First-principles data

In4AlSb5 in I-4m2, (100) surface, 6.9 Å film / PET-OMat-S (machine-learned potential) / specific surface energy 0.39 J m-2
Sb1 Ta1 Ti1(001) slab in I4/mmm, 7.1 Å film / HSE06 (remark: doubtful: it includes the strain energy of another functional's geometry) / specific surface energy 0.83 J m-2
Ca2 Pd3(110) slab in Cmce, 7.0 Å film / r²SCAN+rVV10 / specific surface energy 1.38 J m-2
magnesium orthogermanate(001) slab in Fddd, 13.5 Å film / PBEsol / specific surface energy 1.08 J m-2
La1 Mg1 Sn1(100) slab in I4/mmm, 4.5 Å film / HSE06 (remark: doubtful: it includes the strain energy of another functional's geometry) / specific surface energy 1.01 J m-2
Ba1 Ge3 Sr1(001) slab in Cmcm, 10.5 Å film / PET-OMAD-S (machine-learned potential) / specific surface energy 0.51 J m-2
Nb3 Rh7(100) slab in C2/m, 13.7 Å film / HSE06 (remark: doubtful: it includes the strain energy of another functional's geometry) / specific surface energy 2.52 J m-2
Co2 Mg1 Nb1(110) slab in Fm$\bar{3}$m, 4.2 Å film / HISS (remark: doubtful: it includes the strain energy of another functional's geometry) / specific surface energy 1.82 J m-2